Within r²SCAN+rVV10, SnHfCuO$_5$ (space group P2$_1$2$_1$2$_1$) is found to have a magnetization M of 0.0 μ_B/atom.